Simulation summary

Fe3SO6 (R3) | DFT-r2SCAN | volume per atom: 11.9 Å³ per atom
AuHgPb8 (C222, #21), (010)-plane biaxial strain: +3%, cell clamped out of plane | MACE-MPA-0 (machine-learned potential) | E_strain: 9.280 meV/atom | average in-plane stress (tensile positive): 1.428 GPa
Ni2CuIn (Amm2) | PET-OMat-S (machine-learned potential) | E_f: -0.06 eV per atom
Ca6MgTl (R-3m, #166), (0001) biaxial strain, ε = -3% | rev-vdW-DF2 | computed band gap: 0.00 eV
aluminium sulphide (Al2S3) (R-3c, #167) | DFT-PBEsol | electron effective mass: 0.45 m_0
AuPt (Fd-3m, #227) | DFT-PBEsol | average DOS within approximately ±0.4 eV of the Fermi level: 0.636 states/eV per atom
Cu2PbSe4Zr (Pm, #6) | PET-OMat-S (machine-learned potential) (remark: without LO-TO splitting) | highest optical phonon frequency at Γ: 206 1/cm
ordered Ge0.75Si0.25O2 (Cmmm, #65) | PBE0@PBE | computed minimum vertical band gap: 4.481 eV